gas-phase reaction Al(CH3CH(CH2)CH3)2(Me-amd) → Al(CH3CH(CH2)CH2)(Me-amd) + CH3CH(CH3)CH3, Me-amd: N,N'-dimethylacetamidinate by optB88-vdW//PBE0-D3(BJ) (remark: not checked against measurements) → reaction enthalpy at 298 K 93.8 kJ/mol
low-density a-InGaZnO4 model with ρ = 5.24 g·cm⁻³, In atom (bonded to 5 O; 3.95 Å from the defect) at an O vacancy (charge +2; the missing O was bonded to 2 In and 2 Zn; nearest metals Zn at 2.3 Å, In at 2.5 Å, Zn at 3.1 Å, Ga at 3.3 Å and In at 3.3 Å) by DFT-r2SCAN (remark: such values missed their lab check, which had only other elements; a learned potential made the glass; the sign means little, as η is near 1) → ¹¹⁵In quadrupole coupling C_Q (eQV_zz/h) 222 MHz, asymmetry parameter of the nuclear quadrupole interaction 0.97
surface step AlH2(N(CH3)3)* → AlH(N(CH3)3)* + H* on the Al-terminated Al3Ti(110) surface by r²SCAN+rVV10//rev-vdW-DF2 (remark: this method puts whole depositions too far uphill) → ΔE_rxn (species adsorbed separately) 0.20 eV
bond-scission step CH3C(O)2CHC(CH3)O(a) → acac(a) + O(a) on the Rh(211) slab, acac: acetylacetonate by harmonic transition-state theory on RPBE//rev-vdW-DF2 → log₁₀ of the forward rate constant k_f (s⁻¹) at 200 °C 11.6, log₁₀ of the forward rate constant k_f (s⁻¹) at 300 °C 11.9, log₁₀ of the forward rate constant k_f (s⁻¹) at 400 °C 12.1, log10 of the backward rate constant in site⁻¹ s⁻¹ at 300 °C and unit coverages -3.8
molybdenite (molybdenum disulphide) in P63/mmc, Ta-for-Mo substitution (Ta(Mo)) by DD-RSH-CAM (remark: this method missed its lab check) → most positive stable charge state 0.00 e, q_min (lowest stable charge state) -1 e
adsorbate-free Mo(110) surface, ordered monolayer of the phosphonic acid C6H7O3P (R-PO(OH)2 → RPO3* + H2, R = phenyl) by optB88-vdW on rev-vdW-DF2 geometries (remark: not checked against measurements; a small difference, which magnifies errors) → incremental reaction energy per added molecule (3.58 → 4.09 nm⁻², negative if exothermic) -3.8 eV, incremental reaction energy per added molecule (4.09 → 4.77 nm⁻², negative if exothermic) -1.5 eV
bare monoclinic ZrO2(-111), F atom (bonded to 2 Zr of the surface) of reacted SiF4 (split into F3Si (on O and Zr) and F (on Zr)), coverage 0.75 per nm² by HSE06 ΔSCF on r²SCAN+rVV10 geometries (remark: not checked against measurements; other products may be lower) → F 1s binding energy minus that of F bonded to Si in gaseous SiF4 -5.50 eV
Ge4Se3S in P-1, B at an interstitial site (B(i)), an ordered alloy, in the growth that favours it most, with chemical potentials relative to the elements of -0.38 eV for B by r²SCAN+rVV10 with HSE06 band edges (remark: a lower state may be missing; not checked against measurements) → formation energy at the VBM for charge state +3 1.15 eV, formation energy at the VBM for charge state +2 1.57 eV, formation energy at the VBM for charge state +1 1.71 eV, formation energy at the VBM for charge state 0 2.84 eV, formation energy at the VBM for charge state -1 3.36 eV, formation energy at the VBM for charge state -2 4.21 eV
amorphous Si3N4 surface with 4.3 NH2 nm⁻² and 4.3 NH nm⁻², Mo(CO)6 adsorbed on a full inhibitor layer of 1,2,4-triazole (bound by triazole + NH2* → C2H2N3* + NH3; 3.4 per nm²), 1.16 nm² cell by transition-state theory on optB88-vdW//r²SCAN+rVV10 (remark: not checked against measurements; one patch of a glass that a learned potential made; the slab has a lower form; with estimated vibrations) → Arrhenius parameter E_a of molecular desorption at 250 °C 0.69 eV, lg(k_des/s⁻¹), molecular desorption, T = 150 °C 8.2, lg(k_des/s⁻¹), molecular desorption, T = 250 °C 9.8, lg(k_des/s⁻¹), molecular desorption, T = 350 °C 10.9
wurtzite zinc(II) oxide, Zn monovacancy (V(Zn)), charge 0, spin 1, about Cs symmetry, nucleus: O with 3 Zn at 1.89 to 1.90 Å, 3.51 Å from the atom with the most spin by DD-PBE0 on HSE06 geometries → isotropic ¹⁷O HFCC -3.76 MHz, ¹⁷O axial hyperfine parameter b with A∥ = a + 2b -3.90 MHz, C_Q(¹⁷O) 2.89 MHz, Voronoi atomic spin population ρ 0.050 electrons
clean W(110) slab, etch step O3(g) → 3 O (each on 3 W) (O3 breaking its O-O bond), 1.13 nm² cell by r²SCAN+rVV10 → zero-point contribution to the reaction energy, referenced to the separated reactants and taken to the product 0.06 eV
clean stepped Si(001)-2×1 with rebonded SB steps, reaction AsH2C(CH3)3(g) → AsHC(CH3)3* + H* (dissociative adsorption) at the two atoms of the upper terrace's last dimer (bare Si and bare Si), 4.73 nm² cell by RPBE//r²SCAN+rVV10 (remark: r2SCAN+rVV10 missed its lab check on barriers; a bare dimer is flat rather than buckled in some state; a structure isn't fully relaxed; the steps were kept buckled, though a level form with spins is lower in some methods) → reverse barrier 1.43 eV